Computed values

When NASICON-type KHf2(PO4)3 (against: SiC) is calculated with DD-RSH-CAM, the theoretical band gap by DD-RSH-CAM is 9.81 eV.